Crystal; System; Functional; Remark; Result
bare, unpassivated (110) RuAl; "O atom (in C6H15O3Si; bonded to C and Si) of reacted Si(OEt)4 (split into C6H15O3Si (on Al and Ru) and C2H5O (on Al and Ru)), adsorbate coverage of 1.00 per nm²"; RPBE ΔSCF on r2SCAN+rVV10 geometries; "not checked against measurements; other products may be lower; the hole is probably overscreened in this small cell"; core-level O 1s binding-energy shift (relative to O bonded to C and Si in gaseous Si(OEt)4, after adding the adsorbate-free surface's work function) -0.80 eV
InGaZnO4 in a low-density amorphous state at 4.75 g/cm³; O atom (neighbours Ga at 1.86 Å (which has 4 O), Zn at 2.00 Å (3 O), Zn at 2.06 Å (4 O), In at 2.32 Å (6 O)), quenched sample no. 8, free of defects; LAK ΔSCF on r2SCAN geometries; "not checked against measurements; a learned potential made the glass"; O 1s chemical shift in binding energy, referenced to the average of all O sites in the defect-free film -0.15 eV
SiO2(101) (α-cristobalite, single SiOH: 4.9 nm⁻²); "O atom (in C2H6InO3; bonded to O and In; accepting an H bond from O) of the adsorbed product of the step O-InMe2* + O3 → O-InMe(OOOMe)* (earlier: InMe3 binds at O-H and loses Me as CH4), adsorbate coverage of 0.61 per nm²"; PBEsol ΔSCF on r2SCAN+rVV10 geometries; "not checked against measurements; the product may have lower forms"; O 1s binding energy shift relative to O bonded to O in gas-phase O3 -3.76 eV
SiO2/Si(001) stack (structure 3); "O atom (bonded to 2 Si at 1.62 to 1.63 Å with an angle of 148°; 3.0 Å from the defect's centre; 1.1 Å into the amorphous SiO2 from the interface) at a Si dangling bond (backed by three Si, a model of the Pb1 centre) with added F (charge 0; 0.2 Å into the Si from the interface) in a stack"; HSE06 ΔSCF; "atoms' shifts narrowly missed their lab check; one small model of the interface"; defect-induced shift in the O 1s binding energy of the same atom -0.09 eV
Si4O5N2 on Si(001); "O atom (bonded to 2 Si at 1.62 to 1.65 Å with an angle of 166°; 3.3 Å from the defect's centre; 0.6 Å into the amorphous Si4O5N2 from the interface) at a Si dangling bond (backed by three Si, a centre of the Pb family) with added F (charge 0; 0.9 Å into the Si from the interface) in a stack"; PBEsol ΔSCF on HSE06 geometries; "atoms' shifts narrowly missed their lab check; one small model of the interface"; "O 1s chemical shift from the average binding energy in the bulk-like region of the amorphous Si4O5N2 in the absence of the defect -0.82 eV; initial-state contribution to the O 1s core-level shift relative to the mean line position inside defect-free amorphous Si4O5N2 -0.03 eV; final-state contribution to the O 1s core-level shift relative to the mean line inside defect-free amorphous Si4O5N2 -0.79 eV"
rutile germanium oxide; aluminum–hydrogen complex (Al_Ge–H_i), charge 0, atom: O with 1 H at 0.99 Å, 1 Al at 1.99 Å and 2 Ge at 1.99 to 2.03 Å, 1.0 Å from the defect; r2SCAN ΔSCF; such values missed their lab check; "change in oxygen 1s binding energy from its perfect-crystal value 1.77 eV; O 1s BE shift due to initial-state effects, relative to the perfect lattice 1.32 eV; final-state term of the O 1s CLS (referenced to the defect-free bulk) 0.45 eV"
bilayer of a-Al2O3 on top of a-In3GaZn2O8; "O atom (bonded to 3 Al at 1.76 to 1.79 Å; 1.4 Å into the amorphous Al2O3 from the interface) in a stack"; r2SCAN ΔSCF on HSE06 geometries; "atoms' shifts narrowly missed their lab check; one small model of the interface; includes this model's interface dipole"; ΔEB(O 1s) referenced to the average line position inside the a-In3GaZn2O8 layer 1.65 eV
amorphous HfO2 film with TiN(001) top and bottom electrodes and 5.2 × 10¹⁴ cm⁻² of extra oxygen; "O atom (bonded to 2 Hf at 1.96 to 1.97 Å with an angle of 132°; 0.8 Å from the defect's centre; 2.8 Å into the amorphous HfO2 from the electrode's outer plane) at an O vacancy (2.1 Å into the amorphous HfO2 from the electrode's outer plane) in a stack"; r2SCAN ΔSCF; "atoms' shifts narrowly missed their lab check; one small model of the interface; the stack has a lower, rebuilt form; includes a wider rearrangement of the stack; atoms move off their sites"; defect-induced shift in the O 1s binding energy of the same atom -0.69 eV
In-Ga-O in the amorphous phase (In:Ga at. ratio 1:1); "hydroxyl's O at interstitial H (charge -1; with two electrons trapped on metals)"; LAK ΔSCF on r2SCAN geometries; "a learned potential made the glass; without the cell's charged background, about 0.2 eV higher per unit of positive charge; some sites may ionize in a larger cell; some sites aren't minima in HSE06; most sites include a lasting rearrangement of the glass; most sites are probably less stable than at charge +1"; O 1s core-level binding energy shift relative to the O average in the defect-free film, averaged over the 3 sites bonded to 1 In and 2 Ga 1.28 eV
Al2O3(0001) (α phase, clean surface); "O atom (in C2H3O2; bonded to C, and to Al of the surface) of reacted acetic acid (split into C2H3O2 (on Al) and H (on O)), adsorbate coverage of 0.73 per nm²"; HSE06 ΔSCF on r2SCAN+rVV10 geometries; "not checked against measurements; other products may be lower"; O 1s core-electron binding energy shift (ΔCEBE) relative to O bound to C in an isolated AcOH molecule -0.65 eV